Computed values

We ran GGA-PBE on rock-salt NiO (remark: not the ground state) and found that its magnetic moment is 1.0 μB per atom.